Compound	Space group	System	Method	Remark	Result
BaSrCdBr6	Imm2	-	r²SCAN+SOC	-	electron effective mass m* 0.56 m0
CdAlSiN3	P21	+3% biaxial strain in the (100) plane	SevenNet-0 (machine-learned potential)	-	volume 12.0 Å³ per atom
InAlPBi	P2221	-	PET-OMAD-S (machine-learned potential)	-	isotropic shear modulus μ (Hill approximation) 21.69 GPa; VRH Young's modulus 56.97 GPa; Poisson's ratio (Voigt–Reuss–Hill average) 0.313; speed of sound (longitudinal, polycrystalline) 3.762 km s⁻¹; transverse wave speed c_T in a polycrystalline solid 1.961 km s⁻¹; Debye temperature Θ_D from the average sound velocity 214.9 K
ScIn4N5	I-4m2	-	HSE06 hybrid DFT	doubtful: it includes the strain energy of another functional's geometry	ΔE_f -0.28 eV/atom